DFT results

Cu1 In1 O1 Te1 (space group P4/nmm) / MACE-MPA-0 (machine-learned potential) / cell volume per atom: 18.6 A^3/atom
B1 Si1 Ti3 (space group Cmcm), at 6 GPa / HSE06 hybrid DFT / cell volume per atom: 13.5 A^3/atom
Cl1 Cs1 Ge1 O6 (space group P312) / DFT (PBEsol) / cell volume per atom: 14.6 A^3/atom
Nb2BiS6 (space group C2/m), -1.5% biaxial strain in the (001) plane / DFT (PBEsol) / cell volume per atom: 22.2 A^3/atom